At the a hydrogen-like model (on r²SCAN+rVV10's band mass) level, Br_i in monoclinic CdHg2Te3 (Cc) (remark: a hydrogen-like estimate) shows a defect's donor level, below the conduction-band bottom of 0.00 eV and a defect's deepest level, from the nearer band edge of 0.00 eV.
At the HSE06 with spin-orbit coupling level, monoclinic ordered ZnSiAs0.5P1.5 (C2) shows a calculated band gap of 1.88 eV.
According to r²SCAN+rVV10, tetragonal In3ZnEr4 (P4/mmm) has a density of 9.32 g/cm³, an energy above competing phases of 6 meV/atom and a states at Fermi level of 0.49 per eV per atom.
According to r2SCAN, rhombohedral HfSc2N2 (R-3m) has a largest atomic moment of 0.15 μB, a magnetisation of 0.00 T, a size of the spin polarisation at Fermi level of 0.00 % and a lead of parallel spins over the best other order of -25 meV per magnetic atom.
According to r2SCAN, a (081) slab of orthorhombic Nb3Ta2B6 (Cmmm) has a surface energy of 3.19 J/m2.
According to r²SCAN+rVV10, the (011) surface of Ag2ZnSiS4 (Pc) has a surface energy of 0.46 J/m2.
At the HSE06 level, monoclinic MoK2O4 (C2/m) shows a magnetic moment of 0.00 μB/atom.
According to r2SCAN, cubic Rh7Ta (Fm-3m) has a calculated band gap of 0.00 eV.
According to r²SCAN+rVV10, monoclinic OsIn24As7Te24 (Cm) has a shear modulus of 17 GPa and a Young's modulus of 43 GPa.
According to r2SCAN, rhombohedral Al4Hf3C6 (R-3m) has a volume of 11.9 Å³/atom.
At the a search for surface states (r²SCAN) level, triclinic ordered Ga1.75Al0.25O3 (P-1) shows a calculated reach of empty surface states into the gap of 0.11 eV, a calculated reach of filled surface states into the gap of 0.00 eV and a calculated part of the gap that surface states fill of 0.11 eV.
According to r²SCAN with independent particles and HSE06's gap, at 589 nm, defect chalcopyrite Ga2MnS4 (gap: HSE06, wavelength: 589, thickness: 500) has a refractive index at 589 nm, if that lies below the direct gap of 2.38 and a birefringence at 589 nm, if that lies below the direct gap of 0.022.
According to r²SCAN+U, monoclinic V3Ni3Li4Sb2O16 (Cm) has a density of 4.98 g/cm³ and an energy above competing phases of 44 meV/atom.
According to r2SCAN, rhombohedral In4C3 (R-3m) (spin-restricted) has a volume of 17.0 Å³/atom.
According to HSE06, as a correction to r²SCAN+rVV10, a (111) slab of cubic AlCsO2 (Fd-3m) has an ionisation energy by HSE06 of 5.30 eV and an electron affinity by HSE06 at the most stable face of -0.93 eV.
According to r2SCAN, rhombohedral CaSnB2O6 (R-3) has a formation energy of -2.63 eV/atom.